Fe3Co2Ir (Cmmm); r²SCAN; ħω_p: 4.94 eV; rms electron group velocity at E_F: 4.52 ×10⁵ m/s; ρλ: 11.6 ×10⁻¹⁶ Ω m²; lowest Drude plasma frequency: 4.37 eV; maximum plasma energy ħω_p: 5.29 eV; ρλ along the most favorable axis: 10.7 ×10⁻¹⁶ Ω m²
Y3FeSi3 (C2/m); r²SCAN; ħω_p: 1.19 eV; rms electron group velocity at E_F: 1.49 ×10⁵ m/s; ρλ: 57.1 ×10⁻¹⁶ Ω m²; lowest Drude plasma frequency: 0.99 eV; maximum plasma energy ħω_p: 1.37 eV; ρλ along the most favorable axis: 44.6 ×10⁻¹⁶ Ω m²
Sc6Ir5Pt (Cmmm); r²SCAN; ħω_p: 4.44 eV; rms electron group velocity at E_F: 5.87 ×10⁵ m/s; ρλ: 16.2 ×10⁻¹⁶ Ω m²; lowest Drude plasma frequency: 3.04 eV; maximum plasma energy ħω_p: 5.05 eV; ρλ along the most favorable axis: 12.7 ×10⁻¹⁶ Ω m²
AgAu2Al2 (P4/mbm); r²SCAN; ħω_p: 6.40 eV; rms electron group velocity at E_F: 9.86 ×10⁵ m/s; ρλ: 12.7 ×10⁻¹⁶ Ω m²; lowest Drude plasma frequency: 5.95 eV; maximum plasma energy ħω_p: 7.23 eV; ρλ along the most favorable axis: 10.2 ×10⁻¹⁶ Ω m²
La3NiN (Pnma); r²SCAN; ħω_p: 2.11 eV; rms electron group velocity at E_F: 2.37 ×10⁵ m/s; ρλ: 27.8 ×10⁻¹⁶ Ω m²; lowest Drude plasma frequency: 1.74 eV; maximum plasma energy ħω_p: 2.30 eV; ρλ along the most favorable axis: 23.4 ×10⁻¹⁶ Ω m²
NiIrS4 (P2_1/c); r²SCAN; ħω_p: 0.44 eV; rms electron group velocity at E_F: 1.03 ×10⁵ m/s; ρλ: 286 ×10⁻¹⁶ Ω m²; lowest Drude plasma frequency: 0.36 eV; maximum plasma energy ħω_p: 0.48 eV; ρλ along the most favorable axis: 245 ×10⁻¹⁶ Ω m²
SrCuP2 (Cmcm); r²SCAN; ħω_p: 5.55 eV; rms electron group velocity at E_F: 9.40 ×10⁵ m/s; ρλ: 15.9 ×10⁻¹⁶ Ω m²; lowest Drude plasma frequency: 1.22 eV; maximum plasma energy ħω_p: 7.62 eV; ρλ along the most favorable axis: 8.96 ×10⁻¹⁶ Ω m²
YPd2Ag (Fm-3m); r²SCAN; ħω_p: 6.11 eV; rms electron group velocity at E_F: 7.35 ×10⁵ m/s; ρλ: 10.0 ×10⁻¹⁶ Ω m²
ZrGa2 (Imma); r²SCAN; ħω_p: 2.74 eV; rms electron group velocity at E_F: 5.80 ×10⁵ m/s; ρλ: 41.4 ×10⁻¹⁶ Ω m²; lowest Drude plasma frequency: 2.58 eV; maximum plasma energy ħω_p: 2.84 eV; ρλ along the most favorable axis: 37.0 ×10⁻¹⁶ Ω m²
Nb2RhGa3 (P6_3/mmc); r²SCAN; ħω_p: 3.08 eV; rms electron group velocity at E_F: 3.49 ×10⁵ m/s; ρλ: 19.7 ×10⁻¹⁶ Ω m²; lowest Drude plasma frequency: 2.89 eV; maximum plasma energy ħω_p: 3.42 eV; ρλ along the most favorable axis: 15.2 ×10⁻¹⁶ Ω m²
MnRhPdAl (I-4m2); r²SCAN; ħω_p: 3.52 eV; rms electron group velocity at E_F: 6.62 ×10⁵ m/s; ρλ: 26.8 ×10⁻¹⁶ Ω m²; lowest Drude plasma frequency: 3.38 eV; maximum plasma energy ħω_p: 3.78 eV; ρλ along the most favorable axis: 23.2 ×10⁻¹⁶ Ω m²
CaMo6Te8 (R-3); r2SCAN+rVV10; ħω_p: 1.07 eV; rms electron group velocity at E_F: 1.52 ×10⁵ m/s; ρλ: 80.0 ×10⁻¹⁶ Ω m²; lowest Drude plasma frequency: 0.71 eV; maximum plasma energy ħω_p: 1.21 eV; ρλ along the most favorable axis: 67.4 ×10⁻¹⁶ Ω m²